monolayer AlGaSe3 in the α-In2Se3 structure with atomic sequence Se–Al–Se–Ga–Se from bottom to top, uniform polarization switching at frozen lattice from the bottom-fourfold, top-sixfold state, s is the path length over every atom, polar form with fourfold metal below
functional: r2SCAN+rVV10
remark: not checked against measurements
E − E_start at s = 4.47 Å: -330.7 meV per 5-atom cell